gaseous Rh(allyl)2, name: bis(allyl)rhodium
functional: ωB97X-D3(BJ)
shortest Rh–C bond length (central atom to ligand): 2.105 Å
longest Rh–C distance from the central atom to a ligand: 2.150 Å
allyl-Rh-allyl angle: 156 degrees

gaseous RhCp(C2Me2)⁻, doublet, anion of: (2-butyne)(cyclopentadienyl)rhodium
functional: ωB97X-D3(BJ)
shortest Rh–C bond length (central atom to ligand): 1.980 Å
longest Rh–C distance from the central atom to a ligand: 2.354 Å
C2Me2-Rh-Cp angle: 180 degrees

gaseous RhCp(N2)⁻, doublet, anion of: (cyclopentadienyl)(dinitrogen)rhodium
functional: ωB97X-D3(BJ)
shortest Rh–C bond length (central atom to ligand): 2.286 Å
longest Rh–C distance from the central atom to a ligand: 2.411 Å
r(Rh-N) (center to ligand): 1.869 Å
angle between the Rh–Cp centroid vector and the Rh–N bond: 152 deg

gaseous Rh(C5Me5)(cod), name: (1,5-cyclooctadiene)(pentamethylcyclopentadienyl)rhodium
functional: ωB97X-D3(BJ)
shortest Rh–C bond length (central atom to ligand): 2.090 Å
longest Rh–C distance from the central atom to a ligand: 2.270 Å
C5Me5-Rh-cod angle: 179 degrees

gaseous RhCp(C2H4)2
functional: PBE0-D3(BJ)
shortest Rh-C distance, centre to ligand: 2.106 Å
longest Rh–C distance from central atom to ligand: 2.271 Å
partial charge on the central Rh from IAO population analysis: 0.76 e
Bader charge of the central Rh atom: 0.51 e

gaseous RhCp(py)⁺, doublet, rearranged, cation of: (cyclopentadienyl)(pyridine)rhodium
functional: ωB97X-D3(BJ)
closest Rh-C distance: 2.136 Å
Rh–N distance: 2.081 Å

gaseous Rh(EtCp)(CO)2, name: dicarbonyl(ethylcyclopentadienyl)rhodium
functional: ωB97X-D3(BJ)
shortest Rh–C bond length (central atom to ligand): 1.864 Å
longest Rh–C distance from the central atom to a ligand: 2.288 Å
∠C–Rh–C: 91 deg
smallest C-Rh-EtCp angle: 134 degrees
largest C-Rh-EtCp angle: 135 degrees

gaseous RhCp(CO)(NCMe), name: (acetonitrile)(carbonyl)(cyclopentadienyl)rhodium
functional: ωB97X-D3(BJ)
shortest Rh–C bond length (central atom to ligand): 1.835 Å
longest Rh–C distance from the central atom to a ligand: 2.304 Å
Rh–N distance: 2.009 Å
C–Rh–Cp(centroid): 136 deg
C–Rh–N angle: 91 deg
angle between the Rh–Cp centroid vector and the Rh–N bond: 132 deg

gaseous Rh(EtCp)(C2H4), name: (ethylcyclopentadienyl)(ethylene)rhodium
functional: ωB97X-D3(BJ)
shortest Rh–C bond length (central atom to ligand): 2.063 Å
longest Rh–C distance from the central atom to a ligand: 2.272 Å
C2H4-Rh-EtCp angle: 144 degrees

gaseous Rh(EtCp)(CO)2⁻, doublet, anion of: dicarbonyl(ethylcyclopentadienyl)rhodium
functional: ωB97X-D3(BJ)
shortest Rh–C bond length (central atom to ligand): 1.852 Å
longest Rh–C distance from the central atom to a ligand: 2.570 Å
∠C–Rh–C: 95 deg
smallest C-Rh-EtCp angle: 131 degrees
largest C-Rh-EtCp angle: 134 degrees

gaseous Rh(MeCp)(C4H6)⁻, doublet, rearranged, anion of: (butadiene)(methylcyclopentadienyl)rhodium
functional: ωB97X-D3(BJ)
remark: the ion is at best metastable
closest Rh-C distance: 2.067 Å

gaseous RhCp(OH2), name: aqua(cyclopentadienyl)rhodium
functional: ωB97X-D3(BJ)
shortest Rh–C bond length (central atom to ligand): 2.211 Å
longest Rh–C distance from the central atom to a ligand: 2.326 Å
Rh–O distance: 2.280 Å
angle between the Rh–Cp centroid vector and the Rh–O bond: 149 deg

gaseous Rh(MeCp)(cod)⁺, doublet, cation of: (1,5-cyclooctadiene)(methylcyclopentadienyl)rhodium
functional: ωB97X-D3(BJ)
shortest Rh–C bond length (central atom to ligand): 2.171 Å
longest Rh–C distance from the central atom to a ligand: 2.244 Å
MeCp-Rh-cod angle: 164 degrees

gaseous RhCp(C2H4)(CO)⁺, doublet, cation of: carbonyl(cyclopentadienyl)(ethylene)rhodium
functional: ωB97X-D3(BJ)
shortest Rh–C bond length (central atom to ligand): 1.940 Å
longest Rh–C distance from the central atom to a ligand: 2.272 Å
C-Rh-C2H4 angle: 96 degrees
C–Rh–Cp(centroid): 129 deg
C2H4-Rh-Cp angle: 130 degrees

gaseous Rh(C2H4)(CO), name: carbonyl(ethylene)rhodium
functional: ωB97X-D3(BJ)
shortest Rh–C bond length (central atom to ligand): 1.913 Å
longest Rh–C distance from the central atom to a ligand: 2.154 Å
C-Rh-C2H4 angle: 142 degrees

gaseous Rh(cod), name: (1,5-cyclooctadiene)rhodium
functional: ωB97X-D3(BJ)
shortest Rh–C bond length (central atom to ligand): 2.114 Å
longest Rh–C distance from the central atom to a ligand: 2.123 Å

gaseous Rh(EtCp)(CO), name: carbonyl(ethylcyclopentadienyl)rhodium
functional: ωB97X-D3(BJ)
remark: a ground state's spin is unsure
shortest Rh–C bond length (central atom to ligand): 1.846 Å
longest Rh–C distance from the central atom to a ligand: 2.316 Å
C-Rh-EtCp angle: 136 degrees

gaseous RhCp(C2H4)(CO), name: carbonyl(cyclopentadienyl)(ethylene)rhodium
functional: ωB97X-D3(BJ)
shortest Rh–C bond length (central atom to ligand): 1.848 Å
longest Rh–C distance from the central atom to a ligand: 2.283 Å
C-Rh-C2H4 angle: 91 degrees
C–Rh–Cp(centroid): 135 deg
C2H4-Rh-Cp angle: 134 degrees

gaseous [Rh(CO)4]2
functional: PBE0-D3(BJ)
shortest Rh-C distance, centre to ligand: 1.913 Å
longest Rh–C distance from central atom to ligand: 1.937 Å
partial charge on the central Rh from IAO population analysis: 0.53 e
Bader charge of the central Rh atom: 0.45 e
M···M distance (M = central atom): 2.815 Å

gaseous RhCp(NMe3)⁻, doublet, anion of: (cyclopentadienyl)(trimethylamine)rhodium
functional: ωB97X-D3(BJ)
remark: a ground state's spin is unsure; the ion is at best metastable
shortest Rh–C bond length (central atom to ligand): 2.228 Å
longest Rh–C distance from the central atom to a ligand: 3.038 Å
Rh–N distance: 2.191 Å
angle between the Rh–Cp centroid vector and the Rh–N bond: 146 deg

gaseous Rh(allyl)(CO)2, name: (allyl)dicarbonylrhodium
functional: ωB97X-D3(BJ)
shortest Rh–C bond length (central atom to ligand): 1.895 Å
longest Rh–C distance from the central atom to a ligand: 2.174 Å
∠C–Rh–C: 98 deg
C-Rh-allyl angle: 131 degrees

gaseous RhCp(CO)(N2)
functional: PBE0-D3(BJ)
shortest Rh-C distance, centre to ligand: 1.838 Å
longest Rh–C distance from central atom to ligand: 2.286 Å
r(Rh-N) between the central atom and the ligand: 1.937 Å
partial charge on the central Rh from IAO population analysis: 0.53 e
Bader charge of the central Rh atom: 0.52 e

gaseous Rh(allyl)3⁻, doublet, rearranged, anion of: tris(allyl)rhodium
functional: ωB97X-D3(BJ)
closest Rh-C distance: 2.102 Å

gaseous Rh(EtCp)2, name: bis(ethylcyclopentadienyl)rhodium
functional: ωB97X-D3(BJ)
shortest Rh–C bond length (central atom to ligand): 2.217 Å
longest Rh–C distance from the central atom to a ligand: 2.294 Å
EtCp-Rh-EtCp angle: 179 degrees